DFT results

compound & space group & theory & elastic constant C33 [GPa] & elastic constant C44 [GPa] & Poisson's ratio (Hill average) \\
\hline
Ti2NbRu3 & P4/mmm & HSE06 hybrid DFT & 406.0 & 95.85 & 0.314 \\